compound; system; functional; remark; isotropic hyperfine coupling constant of ¹⁷⁷Hf [MHz]; ¹⁷⁷Hf anisotropic hyperfine parameter b (A∥ = a + 2b) [MHz]
baddeleyite-type hafnium oxide; Ag_{i}, charge +2, spin 1/2, about Ci symmetry, nucleus: Hf with 7 O at 2.02 to 2.31 Å, 3.31 Å from the atom with the most spin, mean of 2 alike; r2SCAN on HSE06 geometries; "hardly checked against measurements for such a metal; the isotropic part lacks core polarization"; -4.30; -0.14